When In6Se7 in P21/m (at 300 K) is calculated with r2SCAN+rVV10, the intragrain lattice thermal conductivity along a for a grain size of 100 nm is 0.45 W/m-K, the b-axis lattice thermal conductivity of a single 100 nm grain is 0.79 W/m-K and the c-axis lattice thermal conductivity of a single 100 nm grain is 0.35 W/m-K.

When BiGaCr2S6 in P21/m (at 300 K) is calculated with r2SCAN, the intragrain lattice thermal conductivity along a for a grain size of 100 nm is 1.2 W/m-K, the b-axis lattice thermal conductivity of a single 100 nm grain is 10 W/m-K and the c-axis lattice thermal conductivity of a single 100 nm grain is 1.7 W/m-K.